crystal; symmetry; theory; result
langasite-type Sr3Al3TaSi2O14; -; r²SCAN; "absolute value of the nuclear quadrupole coupling constant of aluminum 7.90 MHz; highest NQR transition frequency for Al 2.37 MHz; EFG tensor eigenvalue Vzz for Ta -11.7 ×10²¹ V/m²; EFG asymmetry parameter η at the Ta site 0.00; absolute value of the nuclear quadrupole coupling constant of tantalum 897 MHz; highest NQR transition frequency for Ta 192 MHz"
Sm3Si2O8Cl; Pnma; r²SCAN shifted to the HSE06 gap; "refractive index na at 589 nm 1.82; nb(589 nm) 1.83; refractive index nc at 589 nm 1.83"
Zn3Fe2O7; Cmc21; r²SCAN+U; calculated direct gap Eg^dir 0.67 eV
Ba5Sr; Cmmm; r²SCAN; "mean Ba Bader volume 62.8 Å³; mean Sr Bader volume 74.8 Å³"
double hexagonal close-packed Ce; P63/mmc; r²SCAN; average net Bader charge per Ce atom 0.00 e
Rb2MoSe2S; C2/m; r²SCAN+rVV10 shifted to the HSE06 gap; "calculated absorption onset relative to the band gap 0.08 eV; direct optical absorption onset E_onset at 10 μm⁻¹ 1.40 eV; ideal PCE at 0.5 μm absorber thickness (direct transitions only) 27.6 %"
BaB2C2; P4/mbm; r²SCAN; "EFG tensor eigenvalue Vzz for Ba -19.4 ×10²¹ V/m²; EFG asymmetry parameter η at the Ba site 0.00; absolute value of the nuclear quadrupole coupling constant of barium 110 MHz; highest NQR transition frequency for Ba 55.2 MHz; EFG tensor eigenvalue Vzz for B 2.69 ×10²¹ V/m²; EFG asymmetry parameter η at the B site 0.13"
CaRu2Al9; P6/mmm; r²SCAN; "shortest Ru–Al distance 2.46 angstrom; distance between nearest calcium atoms 3.25 angstrom"